## Al5As2Sb3 (Cm)
DFT (r2SCAN) results
hole mass (harmonic mean over directions): 0.234 m_e

## PdAg3 (P63/mmc), (10-10) slab, 9.8 Å thick film
r2SCAN+D3(BJ) results
calculated band gap: 0.00 eV

## Nb3Cr (Fm-3m), neutral Cr monovacancy, 32-atom cell, Nb-rich growth conditions
PET-MAD-S 1.6 (machine-learned potential) results
formation energy: 2.71 eV

## LaPdSn2 (Cmcm), (001) surface, 4.6 Å film
optB88-vdW results
work function: 4.25 eV

## WMoTe4 (Pmn21)
r2SCAN+D3(BJ) results
volume: 25.9 Å³ per atom

## Ta7Cr6 (R-3m), (10-11) surface, 12.6 Å film
hybrid DFT (HSE06) results
calculated band gap: 0.00 eV

## CdBiS2Cl (C2/m), (010) slab, 7.9 Å thick film
DFT-PBEsol results
electron affinity: 4.21 eV

## V2FeGa (Ama2)
DFT (LDA) results
density of states within about 0.2 eV of the Fermi level: 0.640 states/eV per atom

## Sc2V3O8 (C2/m), (100) slab, 5.0 Å thick film
hybrid DFT (HSE06) results
electron affinity: 1.03 eV

## TlInBr3 (R3)
DFT (r2SCAN) results
lattice constant a: 8.018 Å
lattice constant c: 19.75 Å

## Ta7Se12 (C2/m), P on the Se site (site 2 of 4), 1/24 substitution
HSE06+D3(BJ) results
density of states within about 0.4 eV of the Fermi level: 0.332 states/eV per atom

## Pb3Cd2S5 (C2/m), neutral S monovacancy (site 2 of 3), 30-atom host supercell
DFT (r2SCAN) results
mean outward shift of the defect site's first shell of neighbours: -0.040 Å
largest shift of a host atom: 0.271 Å

## BiSeBr (P3m1), two-dimensional (2D) nanosheet, 2-layer stack
HSE06+D3 results
remark: doubtful
ionization potential: 6.31 eV

## K2Po (Fm-3m), (111) surface, 9.6 Å film
HSE12 results
ionization potential: 4.04 eV

## VAu3 (P4/nmm), (101) slab, 9.1 Å thick film
r2SCAN+SOC results
density of states within about 0.2 eV of the Fermi level: 0.564 states/eV per atom

## RbAuS2 (Cmcm)
DFT (r2SCAN) results
volume: 34.6 Å³ per atom

## Ba2Hf2ZrO8 (C2/m)
DFT-PBEsol results
bulk modulus: 112 GPa

## Li2ZnSiS4 (C2)
DD-RSH-CAM results
onset of strong absorption (10 per μm): 5.851 eV
reflectance at 589 nm: 13.56 %
refractive index at 589 nm: 2.166
extinction coefficient at 589 nm: 0.000
refractive index at 193 nm: 3.520
extinction coefficient at 193 nm: 0.749

## Li2Ba2ZrS5 (C2/m)
hybrid DFT (HSE06) results
calculated smallest direct gap: 2.246 eV

## RuCo2Ag (P3m1), (11-20) slab, 5.3 Å thick film
DFT-PBEsol results
work function: 4.46 eV

## B4PAs2Sb (Cm)
hybrid DFT (HSE06) results
calculated widest gap near the Fermi level: 1.389 eV
calculated gap between filled and empty levels: 1.389 eV

## Hf3TaMn4 (P4/mmm), (110) surface, 4.4 Å film
DFT (r2SCAN) results
remark: doubtful
surface energy: 1.83 J/m²

## α-MoB2 (P6/mmm)
DFT (r2SCAN) results
lattice constant a: 3.020 Å
lattice constant c: 3.327 Å
measured: a = 3.05, c = 3.113 Å (AlB2 type)

## Mg4GaSn (P4/mmm), (101) slab, 3.8 Å thick film
hybrid DFT (HSE06) results
remark: doubtful: it includes the strain energy of another functional's geometry
surface energy: 0.60 J/m²